CdHgZn2S4 (P-42m), Ag(Zn) center, 1 in 8
functional: DFT-HSE06
computed largest energy gap near the Fermi level: 1.793 eV
computed HOMO-LUMO gap: 0.000 eV

Pb6Cd2SeTe7 (Pm)
functional: DD-RSH-CAM
computed largest energy gap near the Fermi level: 0.706 eV
computed HOMO-LUMO gap: 0.706 eV

Y2Sc5InN8 (P4/mmm), neutral Sc vacancy (site 1 of 2), 32-atom cell
functional: optB86b-vdW
remark: doubtful: the moment doesn't fit the electron count, so bands are partly filled on this k-mesh
computed largest energy gap near the Fermi level: 0.517 eV
computed HOMO-LUMO gap: 0.000 eV

wurtzite-stannite Cu2HgGeS4 (Pmn21), Cl substituting for S (site 3 of 3), 1 in 16
functional: r2SCAN-L
computed largest energy gap near the Fermi level: 0.220 eV
computed HOMO-LUMO gap: 0.000 eV
measured: undoped Cu2HgGeS4 (high-temperature orthorhombic, Pmn21): band gap = 1.6 eV

B4PAsSb2 (Pmm2), neutral P(i) center, 64-atom cell
functional: DFT-HSE06
remark: doubtful: the k-mesh, or the interpolation on it, may be too coarse
computed largest energy gap near the Fermi level: 0.973 eV
net spin magnetisation per cell: 1 μ_B
maximum local spin moment: 0.034 μ_B

AgAuAl2O4 (P-6m2)
functional: DFT-HSE06
computed largest energy gap near the Fermi level: 1.635 eV
computed HOMO-LUMO gap: 1.635 eV

Cs2MgMnCl6 (I4/mmm), Br(Cl) center, 1 in 18
functional: GW (G0W0@r2SCAN)
computed largest energy gap near the Fermi level: 5.571 eV
computed HOMO-LUMO gap: 5.571 eV

BaP2O4H4 (Ccce)
functional: LMBJ
computed largest energy gap near the Fermi level: 8.452 eV
computed HOMO-LUMO gap: 8.452 eV

zinc(II) sulfide (ZnS) (P3m1), Na(Zn) center (site 2 of 8), 1 in 24
functional: DFT-HSE06
computed largest energy gap near the Fermi level: 3.225 eV
measured: undoped ZnS (phase not stated): band gap = 3.8 eV (direct)

Sb4SSe3Te2 (Cm), neutral V(Se) center (site 2 of 3), 30-atom cell
functional: HSE06+D3
remark: doubtful: the cells may differ in a second way, such as a distortion that only some of them made, so their differences needn't come from the stated change
computed largest energy gap near the Fermi level: 0.546 eV
computed HOMO-LUMO gap: 0.546 eV

Pb3CdS4 (Imm2), Ag(Pb) center (5-fold site), 1 in 9
functional: DFT-HSE06
remark: doubtful: the run may have ended in a false, metastable or unconverged electronic or spin state
computed largest energy gap near the Fermi level: 1.250 eV

Ga4As3Sb (Pmm2)
functional: RS-DDH
computed largest energy gap near the Fermi level: 0.573 eV
computed HOMO-LUMO gap: 0.573 eV
measured: GaAs0.75Sb0.25 (alloy, F-43m): band gap = 1.08 eV (film, 300 K, photoemission)

HfSnO4 (Cmmm)
functional: AK13
computed largest energy gap near the Fermi level: 3.379 eV
computed HOMO-LUMO gap: 3.379 eV

kesterite copper zinc tin selenide (I-4), Al(Cu) center (site 1 of 2), 1 in 8
functional: DFT-HSE06
computed largest energy gap near the Fermi level: 0.466 eV
computed HOMO-LUMO gap: 0.000 eV
measured: undoped Cu2ZnSnSe4 (I-4): band gap = 1.0 eV (direct)

β-selenious anhydride (Pmc21), Nb(Se) center (site 1 of 2), 1 in 8
functional: rVV10
computed largest energy gap near the Fermi level: 2.722 eV
computed HOMO-LUMO gap: 0.425 eV

TiAgF6 (P-1), neutral O interstitial, 32-atom cell
functional: PBE0
remark: doubtful
computed largest energy gap near the Fermi level: 3.077 eV